1. (CH3)3CN ligand loss, Mo((CH3)3CN)2(N(CH3)2)2* → Mo((CH3)3CN)(N(CH3)2)2* + (CH3)3CN*, on the (321) surface of molybdenum carrying 9.0 preadsorbed NH per nm², lateral cell area: 1.67 nm²: r²SCAN+rVV10//rev-vdW-DF2 (remark: the same calculation in rev-vdW-DF2 missed its lab check on clean surfaces' barriers; the barrier may be far too high, as the path may not begin at the reactant's lowest pose; the layer rearranges into a higher form than its reference, and a lower one may exist; the search may have missed a lower arrangement of the layer; DFT didn't follow the whole path) TS energy vs. gas-phase reactant -0.02 eV